Task: estimate the PBEsol result for the (11-20) facet of Al<sub>2</sub>Ga<sub>2</sub>PAs<sub>3</sub> [R3m] (9.8 Å thin film).
Answer: calculated VBM–CBM gap 0.67 eV